Computed values

Crystal & Space group & Case & Functional & Remark & Result \\
\hline
clean Ru(0001) vs. amorphous SiO₂ with 4.1 OH/nm² & - & initial uptake of tricarbonyl(trimethylenemethane)ruthenium after the inhibitor 1,3-dimethylimidazol-2-ylidene (100 Pa; a layer with a one-molecule gap in each cell wherever it stays, which leaves SiO2 with none), precursor pressure at the surface 10 Pa & transition-state theory on r2SCAN+rVV10 (no better than guessing on published processes) & this method missed its lab check on sticking probabilities; first steps on ideal surfaces, not a film's selectivity; one patch of a glass that a learned potential made; the reference surface relaxed to a lower form; the slab has a lower form; this approach missed its lab check on selectivity; uptake on Ru(0001) is rough; uptake on SiO2 may be too high & log10 uptake rate on Ru(0001) minus log10 uptake rate on SiO₂ at 150 °C 2.8 \\
InGaZnO4 & P2/m & Cr on Ga's site, Ga and Zn ordered in rows, charge +2, spin 1/2, about Cs symmetry, nucleus: O with 1 Cr at 1.80 Å and 3 In at 2.26 to 2.40 Å, 1.8 Å from the atom with the most spin & DD-PBE0 on HSE06 geometries & - & isotropic part of the ¹⁷O hyperfine tensor 0.07 MHz; uniaxial hyperfine constant b of the oxygen-17 nucleus (A∥ = a + 2b) -8.40 MHz; electric quadrupole interaction constant eQV_zz/h of O-17 -3.16 MHz; spin-up minus spin-down electron count in the atom's Voronoi cell 0.020 electrons \\
Cl-terminated Ge(110) & - & reaction SiH2(g) + Cl* → SiH2Cl* (insertion in a surface bond) at a surface Ge atom, in-plane supercell area 1.36 nm² & r2SCAN+rVV10 & a structure isn't fully relaxed; includes the strain of a crowded layer & ZPE(adsorbed state before reaction) − ZPE(separated reactants) 0.08 eV; ΔZPE of reaction (separated reactants → product) 0.19 eV \\
one added water molecule (whole or as two hydroxyls) in amorphous In-Zn oxide (In:Zn = 5:1) & - & at a site beside a void where it rests at charge 0 as two hydroxyls, with O bonded to Zn at 2.01 Å, Zn at 2.06 Å, In at 2.16 Å, and O bonded to In at 2.25 Å, In at 2.27 Å, In at 2.28 Å & HSE06 (relaxed in HSE06) & a learned potential made the glass; not checked against measurements, and a related check on crystals missed; one site in one model; includes a lasting rearrangement of the glass & energy of two hydroxyls relative to the intact molecule -0.56 eV \\
bare Ir(111) surface & - & surface Ir atom (bonded to 9 Ir, and to Mo of the adsorbate; 0.2 Å above the adsorbate-free surface's top heavy atom) beside intact adsorbed MoF6, adsorbed at an areal density of 0.98/nm² & RPBE ΔSCF on r2SCAN+rVV10 geometries & its lab check passed, but had no case like this; partly dissociated, with a bond stretched by over 18% & iridium 4f7/2 electron binding energy below the Fermi level after calibration against a single experimental peak 60.64 eV; binding energy offset of the iridium 4f7/2 photoemission peak from the substrate's own peak -0.17 eV \\
layer of atomic O on the Rh(111) surface & - & 5.3 O atoms per nm² & r2SCAN+rVV10 on rescaled rev-vdW-DF2 geometries & the same calculation in rev-vdW-DF2 missed its lab check on pure metals; the slab may have a lower magnetic state & mean adsorption energy per O atom (O taken from gaseous H2O minus H2, negative if exothermic) 0.30 eV \\
gaseous RuCl3 & - & - & r2SCAN-D4//PBE0-D3(BJ) & - & energy of the sextet relative to the quartet 30.5 kJ/mol; energy of the doublet relative to the quartet 49.8 kJ/mol \\
w-ZnO:Mg with Mg at 50% of cation sites & - & (0001)-oriented film at 0% biaxial strain, single Zn₂₄Mg₂₄O₄₈ special quasirandom structure, monodomain & DFT-r2SCAN & not checked against measurements & stress-form piezoelectric constant (e33) 1.48 C m⁻²; stress-form piezoelectric constant (e31) -0.64 C m⁻²; stress-form piezoelectric constant (e15) -0.45 C m⁻²; e31,eff of a substrate-clamped thin film -1.47 C m⁻² \\
(0001) LaF₃ & - & reaction LaI* + 2 F* → La vacancy + LaF2I(g) at a top La atom (originally bonded to 9 F), 1.33 nm² slab cell & ωB97M-V//r2SCAN+rVV10 & not checked against measurements & desorption energy (E_des) of the etch product 6.69 eV \\
decomposition of adsorbed Si(CH₃)₂ to adsorbed SiCH₃ and adsorbed CH₃ on the Ni(111) surface & - & - & RPBE//rev-vdW-DF2 & not checked against measurements & ΔE_rxn (species adsorbed separately) 0.11 eV \\
Ge-alloyed polar Pca2₁ ZrO₂ with Ge on 3.12% of cation sites & - & fully relaxed, one Zr₃₁GeO₆₄ SQS, uniform switching through the tetragonal P4_2/nmc structure & DFT-PBEsol & the same calculation in r2SCAN+rVV10 missed its lab check; real films switch at far lower fields & E_c,int from the path's maximum slope, forward direction 8.1 MV/cm; ideal coercive field from the steepest point of the switching energy profile, backward 8.1 MV/cm \\
reaction H2* → 2 H* on Al-terminated RuAl(100) precovered with 1.9 tmm per nm² & - & 1.07 nm² cell, tmm: trimethylenemethane & r2SCAN+rVV10//rev-vdW-DF2 & not checked against measurements & ΔE_rxn (species adsorbed separately) -0.16 eV \\
amorphous Si3N4 with 4.3 NH2 and 4.3 NH per nm² & - & reaction Mo(C6H6)2 → Mo(C6H6)* + C6H6, 1.16 nm² cell, gas at 10 Pa & transition-state theory on rev-vdW-DF2//r2SCAN+rVV10 & not checked against measurements; its edge-sharing tetrahedra may be unusually reactive; one patch of a glass that a learned potential made; the slab has a lower form & activation energy from the local Arrhenius slope for gaseous product desorption at 250 °C 0.34 eV; log10[k_des(product) (s⁻¹)] at 250 °C 12.0 \\
wurtzite ZnO & - & Mn_Zn, most stable configuration of each charge state & DD-r2SCAN & not checked against measurements & relaxation volume in charge state +2 with the Fermi level at the valence band maximum 5.3 Å3; Ω_rel for q = +2 with E_F at the conduction-band minimum 10.2 Å3; dE_f/dε_∥ ((001) biaxial strain, tension positive, charge state +2, E_F = E_VBM) -114 meV/%; rate of change of the formation energy with uniaxial-stress tensile strain along [100], q = +2, Fermi energy at the valence band edge, lowest value over orientations -60 meV/%; strain coefficient of the formation energy (tension positive) for uniaxial loading along [100] with free lateral relaxation, most positive over orientations, charge +2, Fermi level at E_V -17 meV/% \\
clean molybdenum (110) surface & - & ordered monolayer of the thiol C12H23F3S (R-SH → RS* + ½ H2, R = 12,12,12-trifluorododecyl), 1-molecule cell, 4.77 molecules/nm² & BEEF-vdW on rev-vdW-DF2 geometries & this kind of calculation missed its lab check; such changes were mostly too negative & work function change upon coating -0.62 eV \\
the gas-phase dissociative ionization e⁻ + MoCpMe → MoCp + CH3⁺ + 2 e⁻ & - & - & r2SCAN-D4//ωB97X-D3(BJ) & not checked against measurements & thermochemical onset at 0 K 12.98 eV \\
C & Fd3̄m & relaxed shear on the (111) plane in the [112̄] direction at a fixed hydrostatic pressure of −2 GPa, stress and strain measured from equilibrium at that pressure & RPBE & - & Cauchy shear stress τ under 21% shear deformation 76.2 GPa; Cauchy shear stress τ under 24.5% shear deformation 82.3 GPa; Cauchy shear stress τ under 28% shear deformation 86.5 GPa; Cauchy shear stress τ under 30.2% shear deformation 88.3 GPa; Cauchy shear stress τ under 31.5% shear deformation 88.0 GPa; Cauchy shear stress τ under 32.4% shear deformation 86.6 GPa \\
hydroxylated α-Al2O3(0001), with 15.3 bridging OH per nm² & - & C atom (in C6H18N3Zr; bonded to 3 H and N; one of 6 alike) of the adsorbed product of the step O-H* + Zr(NMe2)4 → O-Zr(NMe2)3* + HNMe2, coverage 0.73 per nm² & r2SCAN ΔSCF on r2SCAN+rVV10 geometries & its lab check passed, but had no case like this; the product may have lower forms & binding energy E_b of the carbon 1s level with respect to the vacuum level of the surface without adsorbates (calibrated to one measured line) 289.40 eV \\
Si(100)-(2×1), with one F on each dimer atom & - & etch step (*Ge)2SiF2 + HF(g) → (*Ge)SiF3 + *GeH (HF breaking the Si-Ge back bond; once the site has reacted with 1 F2; Ge in place of two of the site's Si neighbours), 1.18 nm² cell & RPBE//r2SCAN+rVV10 & r2SCAN+rVV10 missed its lab check on barriers & activation energy E_a, referenced to the adsorbed state 1.30 eV; apparent activation barrier relative to the separated reactants 1.37 eV; activation energy of the reverse reaction 1.97 eV; maximum energy climb along the reaction path, from any state to a later one 1.37 eV \\
*SiFN(CH₃)₂ → *SiN(CH₃)₂ + *F on TaSi₂(101̄2) (Si-terminated) & - & - & rev-vdW-DF2 & - & d(Si–F) at the transition state for the bond being cleaved 1.79 Å; magnitude of the TS imaginary frequency with the slab atoms held fixed 108 1/cm; q_ads(TS), net Bader charge -0.49 e; ZPVE correction to the forward barrier height -0.06 eV \\
pair of neutral Rb and Ta atoms in vacuum & - & pair energy minus the sum of the isolated-atom energies, lowest state found & scalar-relativistic Hartree-Fock & not checked against measurements; lacks spin-orbit coupling, which matters here & interaction energy ΔE_int at 1.8 Å 11.72 eV; interaction energy ΔE_int at 2 Å 6.043 eV; interaction energy ΔE_int at 2.2 Å 3.312 eV; interaction energy ΔE_int at 2.4 Å 1.995 eV; interaction energy ΔE_int at 2.6 Å 1.310 eV; interaction energy ΔE_int at 2.8 Å 0.780 eV \\
Mg₂Ru₅B₄ & Pbam & r2SCAN-optimized geometry with lattice parameters c < a < b & r2SCAN + spin-orbit coupling & - & ρλ along the a axis at constant λ 33.2 ×10⁻¹⁶ Ω m²; resistivity–mean free path product for transport along b, constant-λ approximation 20.3 ×10⁻¹⁶ Ω m²; ρ₀λ product along c (constant mean free path approximation) 11.3 ×10⁻¹⁶ Ω m²; ρλ (constant λ, from direction-averaged σ) 17.9 ×10⁻¹⁶ Ω m² \\
isolated Ir atom on a suspended pristine 1H-MoS₂ monolayer & - & adsorption site, 81-atom periodic sheet & r2SCAN+rVV10 & - & E_HOMO vs. vacuum level on the side with the atom -5.47 eV; absolute LUMO level on the vacuum scale, atom side -5.13 eV \\
an N vacancy near the interface of Si3N4 on the polar faces of Al0.25Ga0.75N & - & 0.8 Å into the Al0.25Ga0.75N from interface 2, the N face, (000-1), of Al0.25Ga0.75N against Si3N4, at a site bonded to 3 Ga + 1 Si & DFT-HSE06 & one site in one model & net spin polarization N↑ − N↓ in charge state -1 0.00 Bohr magnetons; minimum cross-vacancy Si-Ga distance, q = -1 2.47 Å \\